First-principles data

crystal; case; functional; remark; thermodynamic charge-state transition energy (+4/+1) measured from the valence band top of amorphous InGa₃Zn₂O₈ [eV]
N on O's site near the interface of amorphous HfO2 on amorphous InGa3Zn2O8; 1.5 Å into the amorphous InGa3Zn2O8 from interface 1, at a site bonded to 2 Ga + 1 Hf; HSE06; "one site in one model; a metastable level; the glass itself may hold the carrier; includes a wider rearrangement of the stack; not converged with the cell's size; its depth differs with its charge; this method missed its lab check"; 2.59